{"compound": "Be₂SeTe", "space_group": "P4̄m2, No. 115", "system": "neutral Be self-interstitial, supercell of 32 atoms", "method": "PBEsol", "calculated largest spacing between adjacent energy levels near the Fermi level [eV]": 1.096, "calculated highest occupied to lowest unoccupied eigenvalue gap [eV]": 0.000}
{"compound": "Mg2C3", "space_group": "Pnnm", "system": "(001) surface, 9.3 Å film", "method": "HSE06", "specific surface energy [J/m2]": 1.08}
{"compound": "IrPd3", "space_group": "I4/mmm", "system": "neutral Ir vacancy, 32-atom cell, Ir-rich", "method": "PET-OMAD-S (machine-learned potential)", "defect formation enthalpy ΔHf [eV]": 0.65}
{"compound": "NiRhScSi₃", "space_group": "C2/m, No. 12", "system": "Sn substitutional on Si (3-fold site), site fraction 1/24", "method": "r²SCAN", "substitution energy [eV]": 0.91}
{"compound": "CuY₂Se", "space_group": "R3̄m, No. 166", "system": "neutral vacancy on the Cu sublattice, 28-atom supercell, referenced to the pure elements", "method": "HSE06", "remark": "doubtful: it includes the strain energy of another functional's geometry", "defect formation enthalpy ΔHf [eV]": 0.43}
{"compound": "Co₅Mo", "space_group": "P6̄2m, No. 189", "system": "(101̄0) surface, film thickness 11.3 Å", "method": "r²SCAN", "remark": "doubtful", "WF [eV]": 4.56}
{"compound": "SiGe", "space_group": "P-4m2", "system": "neutral Si vacancy (site 1 of 2), 64-atom cell", "method": "PBEsol", "calculated highest occupied to lowest unoccupied eigenvalue gap [eV]": 0.000}
{"compound": "TiSiO₄", "system": "film, in (010) orientation,, ≈9-Å-thick layer with the outermost O substituted by S, indices in the ordered crystal's lattice basis", "method": "PBEsol", "electron affinity [eV]": 5.86}
{"compound": "Mo₅WNb₄", "space_group": "P4/mmm, No. 123", "system": "(110) surface, film thickness 9.0 Å", "method": "PBEsol", "WF [eV]": 4.52}
{"compound": "Sn₂CuLi₂", "system": "film, in (001) orientation,, thickness ≈ 10 Å", "method": "r²SCAN", "calculated band gap Eg [eV]": 0.00}
{"compound": "HfGe₂", "space_group": "Cmcm, No. 63", "method": "HSE06", "remark": "doubtful: it includes the strain energy of another functional's geometry", "heat of formation [eV/atom]": -0.51}
{"compound": "AlCr₄W", "space_group": "F4̄3m, No. 216", "system": "Mn substitutional on Cr, site fraction 1/16", "method": "rMS-RPBEl", "D(E) averaged from about 0.4 eV below to about 0.4 eV above EF [states/eV per atom]": 0.681}
{"compound": "Cu₄Co₃", "space_group": "R3m, No. 160", "system": "(112̄0) surface, film thickness 6.2 Å", "method": "MEAM (force field)", "specific surface energy [J/m2]": 1.68}
{"compound": "In₂Ag₂MgSr", "space_group": "P3̄m1, No. 164", "system": "(112̄0) surface, film thickness 9.4 Å", "method": "PBEsol", "WF [eV]": 3.78}
{"compound": "Co₃IrZr₂", "space_group": "R3̄m, No. 166", "system": "neutral vacancy on the Ir sublattice, supercell of 24 atoms", "method": "PBEsol", "D(E) averaged from about 0.4 eV below to about 0.4 eV above EF [states/eV per atom]": 1.266}
{"compound": "Ir₄Mg", "space_group": "I4/m, No. 87", "system": "(110) surface, film thickness 8.6 Å", "method": "HSE06", "remark": "doubtful: it includes the strain energy of another functional's geometry", "specific surface energy [J/m2]": 3.28}
{"compound": "In₂Au₃Pd", "space_group": "C2/m, No. 12", "method": "MS-B86bl", "D(E) averaged from about 0.4 eV below to about 0.4 eV above EF [states/eV per atom]": 0.312}
{"compound": "Pb4Cd3SeTe6", "space_group": "P-1", "system": "neutral Te-on-Pb antisite (next to 1 Se and 5 Te), 28-atom cell", "method": "LDA", "calculated highest occupied to lowest unoccupied eigenvalue gap [eV]": 0.000}
{"compound": "AlCuAg", "space_group": "P2₁/m, No. 11", "system": "(010) surface, film thickness 4.4 Å", "method": "r²SCAN", "mean nearest-neighbour distance [Å]": 2.613, "film thickness t from the outermost nuclear positions [Å]": 2.539, "closest atom–atom distance [Å]": 2.525}
{"compound": "Co₂Pu", "space_group": "Fd3̄m, No. 227", "method": "r²SCAN", "D(E) averaged from about 0.4 eV below to about 0.4 eV above EF [states/eV per atom]": 2.131, "spin polarization P close to the Fermi level [%]": 36.32, "maximum spin magnetic moment on a single atom [μB]": 4.462}
{"compound": "AlAg₄Au", "space_group": "Cmmm, No. 65", "method": "HSE06", "D(E) averaged from about 0.2 eV below to about 0.2 eV above EF [states/eV per atom]": 0.234}
{"compound": "TiHfGe₄", "space_group": "C2/m, No. 12", "system": "(110) surface, film thickness 5.9 Å", "method": "r²SCAN", "D(E) averaged from about 0.2 eV below to about 0.2 eV above EF [states/eV per atom]": 0.458}
{"compound": "Pb₂SeS", "space_group": "P4/nmm, No. 129", "system": "Bi substitutional on Pb (next to 1 S and 5 Se), site fraction 1/16", "method": "r²SCAN", "remark": "doubtful", "substitution energy [eV]": 0.92}
{"compound": "Zn₂CaCs₂SeS₃", "space_group": "Cm, No. 8", "method": "vdW-DF-C09", "heat of formation [eV/atom]": -1.54}
{"compound": "In₃Zr₂Sc", "space_group": "Cmmm, No. 65", "system": "(100) surface, film thickness 13.2 Å", "method": "LDA", "D(E) averaged from about 0.2 eV below to about 0.2 eV above EF [states/eV per atom]": 0.980}
{"compound": "V", "system": "film, in (111) orientation,, approx. thickness 8 Å, Ti instead of the outermost V", "method": "rVV10+SOC", "magnetization M [μB per atom]": 0.16}
{"compound": "As₂PS₆", "space_group": "P3̄1m, No. 162", "method": "RPA@r²SCAN", "remark": "doubtful: the cell and its end members may not have kept one structure", "enthalpy of mixing ΔH_mix from the P3̄m1 end members AsS₂ and PS₂ [meV/atom]": -23.75}
{"compound": "AlSb", "space_group": "Cm, No. 8", "system": "(010) surface, film thickness 9.6 Å", "method": "PBEsol", "mean nearest-neighbour distance [Å]": 2.695, "film thickness t from the outermost nuclear positions [Å]": 10.30, "closest atom–atom distance [Å]": 2.600}
{"compound": "Ga2AlPAs2", "space_group": "C2", "system": "Mg substituting for Ga (next to 3 As and 1 P), 1 in 12", "method": "HSE06", "calculated largest spacing between adjacent energy levels near the Fermi level [eV]": 1.990, "calculated highest occupied to lowest unoccupied eigenvalue gap [eV]": 0.000}
{"compound": "ZnCd₂Se₃", "space_group": "Imm2, No. 44", "system": "(010) surface, film thickness 12.6 Å", "method": "r²SCAN+D3(BJ)-ATM", "electron affinity [eV]": 4.17}
{"compound": "YHBrI", "space_group": "R3m, No. 160", "system": "two-dimensional crystal, 1-layer", "method": "LDA", "remark": "doubtful", "electron affinity [eV]": 3.15}
{"compound": "HfTiPt2Se8", "system": "Nb substituting for Pt (site 1 of 2) in a sheet, 1 in 4", "method": "HSE06", "ionization potential [eV]": 5.64}